First-principles data

At the GGA-PBEsol level, HfTaN$_{2}$ (space group R3m) shows a cell volume per atom of 13.7 Å3/atom.
At the r²SCAN level, Ta$_{2}$Nb$_{4}$AsP$_{5}$ (space group Imm2) (+3% uniaxial strain parallel to [001]) shows a maximum first-shell bond length around tantalum of 2.598 Å and an average strain perpendicular to the loading direction of -0.744 %.